Simulation summary

- rosiaite-type calcium metaantimonate: HSE06 hybrid DFT calculated band gap Eg 4.78 eV; vs measured: band gap 3.6 eV (layered structure)
- trigonal SrZn2As2 in P-3m1: r2SCAN meta-GGA V/N 22.4 Å^3/atom
- tetragonal lithium tetraselenophosphate in I-42m: DD-r2SCANH with spin-orbit coupling DD-r2SCANH minimum direct gap minus fundamental gap 0.00 eV
- tetragonal SrPd4Si4 in P4_2/nmc: r2SCAN meta-GGA V/N 16.9 Å^3/atom
- rhombohedral MgBe3SiC3 in R3m: r2SCAN meta-GGA V/N 8.7 Å^3/atom
- orthorhombic LiMgVF7 in C222_1: r2SCAN+U D_calc 3.24 g/cm3, E_compound − E_competing phases 38 meV/atom
- cubic Cs2HgSe in Fm-3m: DFT (PBE) V/N 42.0 Å^3/atom
- triclinic YTaSiO6 in P-1: DFT (PBE) calculated minimum direct band gap 3.39 eV
- cubic CaMnO2 in Fd-3m: r2SCAN meta-GGA E_f -2.51 eV per atom
- rhombohedral ZnAlPS in R3: a fit to the RPA's screening (on r2SCAN's bands) reciprocal screening length 1.18 Å⁻¹
- hexagonal Eu2NiBeSi2 in P-6m2: r2SCAN meta-GGA shear modulus G 43.9 GPa, elastic modulus (E) 110 GPa
- orthorhombic CaMgAu in Pnma: DFT (PBE) V/N 24.0 Å^3/atom
- monoclinic YbCuGa3 in C2/m: DFT (PBE) E_f -0.40 eV per atom
- cubic CeMgAg2 in Fm-3m: DFT (PBE) D_calc 6.87 g/cm3, E_compound − E_competing phases 12 meV/atom, atomisation energy per atom 2.92 eV per atom, total DOS at the Fermi energy 2.22 per eV per atom
- YNiAl2 in Cmcm: DFT (PBE) D_calc 4.67 g/cm3, E_compound − E_competing phases -38 meV/atom, atomisation energy per atom 4.61 eV per atom, total DOS at the Fermi energy 0.43 per eV per atom
- tetragonal Rb2K8O5 in I4/m: r2SCAN meta-GGA D_calc 2.79 g/cm3, E_compound − E_competing phases 5 meV/atom, atomisation energy per atom 2.64 eV per atom